First-principles data

Calculations on Bi substituting for Co in Heusler Co2MnGa (Fm-3m) (1 in 16) with r2SCAN yield an a-axis lattice constant of 5.801 angstrom, a doped-site bond distance d_avg, averaged over the 8 nearest neighbours of 2.719 angstrom and a ΔV_atom/V_atom of 6.667 %.